Computed values

When Ni3AgO [Pm-3m] is calculated with r2SCAN, the maximum integrated spin magnetization within an atomic sphere is 0.50 Bohr magnetons.